Relaxed structures from a DFT study of perovskite SrZrO3 with 2 interstitial H and 1 Sr vacancy in 8 formula units; lowest arrangement found, stress-free

They can include metastable forms, forms that only their symmetry keeps from distorting, and reference structures, such as a clean host or a free molecule. Many lattices were held, and may come from another functional. Learned potentials proposed many of the starting structures, and made any amorphous part.

A crystal, started in the perovskite structure (2 H, 24 O, 7 Sr and 8 Zr atoms), loosely relaxed in PBEsol with the lattice free:
41
Lattice="8.2084 -0.0045 -0.0126 -0.0045 8.1463 -0.0087 -0.0126 -0.0087 8.165" pbc="T T T"
O 5.982 1.571 -0.002
O 2.355 2.657 0.015
H 2.715 3.579 0.027
O 2.175 5.651 0.01
O 6.024 6.542 -0.005
Sr 4.041 8.11 0.157
H 5.22 4.049 0.725
O 5.757 4.055 1.543
O 1.847 0.021 1.562
O 0.01 2.363 1.772
O 8.191 5.737 1.849
Zr 2.064 6.067 2.045
Zr 6.16 6.165 2.048
Zr 6.174 1.945 2.057
Zr 2.049 2.018 2.125
O 4.109 6.465 2.242
O 4.111 1.671 2.293
O 6.575 8.129 2.354
O 2.258 4.051 2.555
O 6.388 2.448 4.034
Sr 0.058 4.112 4.008
O 6.318 5.669 4.032
O 1.768 1.608 4.093
Sr 4.219 4.065 4.089
O 1.82 6.499 4.08
Sr 3.977 8.096 4.208
Sr 8.134 8.076 4.293
O 4.09 2.122 5.717
O 6.031 8.129 5.67
O 1.797 4.049 5.759
O 4.087 6.001 5.758
Zr 2.056 2.029 6.083
Zr 6.105 2.029 6.157
Zr 2.069 6.063 6.166
Zr 6.1 6.07 6.155
O 8.193 6.326 6.27
O 0.011 1.793 6.39
O 6.37 4.052 6.449
O 2.274 0.011 6.56
Sr 0.03 4.084 8.096
Sr 8.097 8.105 8.135

A crystal, started in the perovskite structure (Sr7Zr8H2O24), relaxed in PBEsol with the lattice free:
{"group": "Pm", "cell": {"a": 8.115, "b": 8.188, "c": 8.239, "beta": 90.41}, "sites": [["H", "2c", 0.9079, 0.3531, 0.5013], ["O", "1a", 0.2242, 0, 0.2215], ["O", "1a", 0.2817, 0, 0.7735], ["O", "1a", 0.7202, 0, 0.6936], ["O", "1a", 0.7859, 0, 0.2841], ["O", "1b", 0.2215, 0.5, 0.7618], ["O", "1b", 0.2888, 0.5, 0.264], ["O", "1b", 0.701, 0.5, 0.2138], ["O", "1b", 0.7537, 0.5, 0.8085], ["O", "2c", 0.2023, 0.2135, 0.5012], ["O", "2c", 0.2873, 0.2634, 0.0023], ["O", "2c", 0.4948, 0.2796, 0.6959], ["O", "2c", 0.4979, 0.22, 0.3009], ["O", "2c", 0.6955, 0.2023, 0.9997], ["O", "2c", 0.8012, 0.2973, 0.5004], ["O", "2c", 0.9895, 0.2164, 0.7915], ["O", "2c", 0.9915, 0.2737, 0.1937], ["Sr", "1a", 0.46, 0, 0.0219], ["Sr", "1a", 0.4667, 0, 0.5122], ["Sr", "1a", 0.9814, 0, 0.5215], ["Sr", "1a", 0.9932, 0, 0.0158], ["Sr", "1b", 0.0069, 0.5, 0.9879], ["Sr", "1b", 0.4815, 0.5, 0.9905], ["Sr", "1b", 0.5101, 0.5, 0.4808], ["Zr", "2c", 0.2366, 0.254, 0.2566], ["Zr", "2c", 0.24, 0.2515, 0.7486], ["Zr", "2c", 0.7368, 0.2483, 0.7615], ["Zr", "2c", 0.7411, 0.2485, 0.2394]]}

A crystal, started in the perovskite structure (Sr7Zr8H2O24), relaxed in r2SCAN+rVV10 with the lattice free:
{"group": "Pm", "cell": {"a": 8.136, "b": 8.207, "c": 8.258, "beta": 90.3}, "sites": [["H", "2c", 0.9045, 0.3568, 0.501], ["O", "1a", 0.2242, 0, 0.2226], ["O", "1a", 0.2802, 0, 0.7731], ["O", "1a", 0.7214, 0, 0.694], ["O", "1a", 0.7828, 0, 0.2862], ["O", "1b", 0.2223, 0.5, 0.759], ["O", "1b", 0.2867, 0.5, 0.2635], ["O", "1b", 0.7022, 0.5, 0.213], ["O", "1b", 0.7543, 0.5, 0.8085], ["O", "2c", 0.2039, 0.2143, 0.5012], ["O", "2c", 0.2861, 0.2639, 0.0021], ["O", "2c", 0.4955, 0.2788, 0.6978], ["O", "2c", 0.4977, 0.2213, 0.3], ["O", "2c", 0.6964, 0.2025, 0.9998], ["O", "2c", 0.8007, 0.299, 0.5005], ["O", "2c", 0.9898, 0.2168, 0.7915], ["O", "2c", 0.9913, 0.2725, 0.1949], ["Sr", "1a", 0.4612, 0, 0.0208], ["Sr", "1a", 0.4685, 0, 0.5112], ["Sr", "1a", 0.9831, 0, 0.5199], ["Sr", "1a", 0.9942, 0, 0.0148], ["Sr", "1b", 0.0078, 0.5, 0.989], ["Sr", "1b", 0.4826, 0.5, 0.99], ["Sr", "1b", 0.5073, 0.5, 0.4826], ["Zr", "2c", 0.2366, 0.254, 0.2566], ["Zr", "2c", 0.24, 0.2516, 0.7483], ["Zr", "2c", 0.7379, 0.2485, 0.7616], ["Zr", "2c", 0.7411, 0.2488, 0.2396]]}

A crystal, started in the perovskite structure (Sr7Zr8H2O24), relaxed in LDA with the lattice free:
{"group": "Pm", "cell": {"a": 8.039, "b": 8.127, "c": 8.163, "beta": 90.47}, "sites": [["H", "2c", 0.914, 0.3499, 0.5018], ["O", "1a", 0.2233, 0, 0.2215], ["O", "1a", 0.2835, 0, 0.7736], ["O", "1a", 0.7184, 0, 0.692], ["O", "1a", 0.7881, 0, 0.2837], ["O", "1b", 0.2203, 0.5, 0.7644], ["O", "1b", 0.2916, 0.5, 0.2634], ["O", "1b", 0.6992, 0.5, 0.214], ["O", "1b", 0.7526, 0.5, 0.8091], ["O", "2c", 0.1985, 0.2134, 0.5013], ["O", "2c", 0.289, 0.2629, 0.0026], ["O", "2c", 0.4939, 0.2805, 0.6926], ["O", "2c", 0.4976, 0.2188, 0.303], ["O", "2c", 0.6938, 0.2017, 0.9996], ["O", "2c", 0.8039, 0.2975, 0.5004], ["O", "2c", 0.9889, 0.2149, 0.7925], ["O", "2c", 0.9912, 0.2749, 0.1912], ["Sr", "1a", 0.4597, 0, 0.0235], ["Sr", "1a", 0.4649, 0, 0.5129], ["Sr", "1a", 0.9803, 0, 0.523], ["Sr", "1a", 0.991, 0, 0.017], ["Sr", "1b", 0.0058, 0.5, 0.9871], ["Sr", "1b", 0.4816, 0.5, 0.9902], ["Sr", "1b", 0.5126, 0.5, 0.4796], ["Zr", "2c", 0.2365, 0.2542, 0.2567], ["Zr", "2c", 0.2399, 0.2514, 0.7489], ["Zr", "2c", 0.736, 0.2482, 0.7607], ["Zr", "2c", 0.7411, 0.2485, 0.2401]]}

A crystal, started in the perovskite structure (Sr7Zr8H2O24), loosely relaxed in PBEsol with the lattice free:
{"group": "Pm", "cell": {"a": 8.152, "b": 8.235, "c": 8.175, "beta": 90.7}, "sites": [["H", "1b", 0.1477, 0.5, 0.0612], ["H", "1b", 0.9244, 0.5, 0.202], ["O", "1a", 0.2159, 0, 0.712], ["O", "1a", 0.2838, 0, 0.3015], ["O", "1a", 0.6788, 0, 0.2271], ["O", "1a", 0.7683, 0, 0.7828], ["O", "1b", 0.1865, 0.5, 0.1753], ["O", "1b", 0.2901, 0.5, 0.7822], ["O", "1b", 0.7159, 0.5, 0.7082], ["O", "1b", 0.8205, 0.5, 0.2629], ["O", "2c", 0.2171, 0.3047, 0.4932], ["O", "2c", 0.2703, 0.2038, 0.9998], ["O", "2c", 0.491, 0.3095, 0.273], ["O", "2c", 0.493, 0.215, 0.7142], ["O", "2c", 0.6951, 0.2685, 0.9998], ["O", "2c", 0.7614, 0.2161, 0.4959], ["O", "2c", 0.9912, 0.1893, 0.2292], ["O", "2c", 0.9944, 0.2675, 0.757], ["Sr", "1a", 0.0139, 0, 0.9804], ["Sr", "1a", 0.5044, 0, 0.9712], ["Sr", "1a", 0.5147, 0, 0.5054], ["Sr", "1a", 0.9916, 0, 0.5012], ["Sr", "1b", 0.4742, 0.5, 0.515], ["Sr", "1b", 0.4925, 0.5, 0.018], ["Sr", "1b", 0.985, 0.5, 0.5363], ["Zr", "2c", 0.2427, 0.2403, 0.2512], ["Zr", "2c", 0.2453, 0.252, 0.7505], ["Zr", "2c", 0.7427, 0.2387, 0.2463], ["Zr", "2c", 0.7448, 0.2538, 0.755]]}

A crystal, started in the perovskite structure (2 H, 24 O, 7 Sr and 8 Zr atoms), loosely relaxed in PBEsol with the lattice free:
41
Lattice="8.086 0.0008 -0.0257 0.0007 8.2338 -0.0017 -0.0259 -0.0017 8.2055" pbc="T T T"
O 6.471 1.726 -0.008
O 1.618 2.044 -0.005
O 1.617 6.115 -0.006
O 6.45 6.515 -0.001
Sr 0.063 4.099 0.084
Sr 4.048 4.125 0.097
O 6.028 4.119 1.618
O 4.067 6.427 1.644
O 4.077 1.789 1.697
O 2.173 4.104 1.842
Zr 6.121 2.058 1.958
Zr 2.047 6.149 1.997
O 1.749 8.196 2.016
Zr 2.051 2.071 2.057
Zr 6.093 6.167 2.057
O 6.236 0.036 2.464
O -0.005 2.283 2.522
O 0.047 5.967 2.581
Sr 4.145 0.09 3.929
Sr 0.114 0.04 4.023
O 2.338 1.832 4.104
O 5.601 2.489 4.095
H 4.89 3.162 4.081
H 3.677 5.765 4.101
O 5.594 5.923 4.097
O 2.74 6.13 4.106
Sr 7.957 4.105 4.253
O 8.039 1.82 5.725
O 0.015 6.403 5.704
O 5.746 0.027 5.878
Zr 2.059 2.078 6.126
O 1.646 4.101 6.146
Zr 6.035 6.165 6.113
Zr 6.066 2.066 6.223
Zr 2.047 6.124 6.198
O 2.186 8.196 6.278
O 6.386 4.118 6.416
O 4.042 2.233 6.647
O 4.039 5.996 6.674
Sr 0.17 8.213 8.048
Sr 4.131 8.211 8.057

A crystal, started in the perovskite structure (Sr7Zr8H2O24), loosely relaxed in PBEsol with the lattice free:
{"group": "P2", "cell": {"a": 8.062, "b": 8.192, "c": 8.256, "beta": 90.07}, "sites": [["H", "2e", 0.0532, 0.497, 0.6759], ["O", "2e", 0.0005, 0.8139, 0.729], ["O", "2e", 0.0005, 0.1972, 0.7748], ["O", "2e", 0.1685, 0.4983, 0.7192], ["O", "2e", 0.1908, 0.4988, 0.2644], ["O", "2e", 0.2196, 0.731, 0.9972], ["O", "2e", 0.2458, 0.2055, 0.4998], ["O", "2e", 0.2663, 0.2839, 0.9968], ["O", "2e", 0.2942, 0.7683, 0.4998], ["O", "2e", 0.2999, 0.9986, 0.2245], ["O", "2e", 0.3013, 0.9977, 0.772], ["O", "2e", 0.4965, 0.6943, 0.7778], ["O", "2e", 0.4965, 0.3136, 0.7289], ["Sr", "1a", 0, 0.4805, 0], ["Sr", "1a", 0, 0.9816, 0], ["Sr", "1b", 0, 0.0138, 0.5], ["Sr", "1c", 0.5, 0.4872, 0], ["Sr", "1c", 0.5, 0.9611, 0], ["Sr", "1d", 0.5, 0.006, 0.5], ["Sr", "1d", 0.5, 0.5178, 0.5], ["Zr", "2e", 0.2441, 0.7435, 0.2537], ["Zr", "2e", 0.247, 0.7538, 0.7458], ["Zr", "2e", 0.2501, 0.2494, 0.2519], ["Zr", "2e", 0.2516, 0.2406, 0.7491]]}
